Computed values

| formula | system | functional | remark | barrier height [eV] |
|---|---|---|---|---|
| amorphous HfO₂ surface bearing 6.7 OH groups per nm² | reaction C4H11O3Si* + H* → C4H10 + H2O3Si* at a full inhibitor layer of butyltrihydroxysilane (bound by Si(nBu)(OH)3 + OH* → SiC4H11O3* + H2O; 4.2 per nm²), 1.19 nm² cell | r2SCAN+rVV10 | this method missed its lab check on layers' densities and losses; a higher saddle may lie on the way; one patch of a glass that a learned potential made; other bonds change too | 3.02 |